Computed values

| crystal | symmetry | system | functional | remark | result |
|---|---|---|---|---|---|
| trigonal Au2Zn3 | P-3m1, No. 164 | - | GAM | doubtful: it includes the strain energy of another functional's geometry | enthalpy of formation 0.04 eV atom⁻¹ |
| RaPbTeO6 | P312 | (11-20) surface, 8.3 Å film | HSE06 hybrid DFT | - | CBM depth below vacuum 4.81 eV |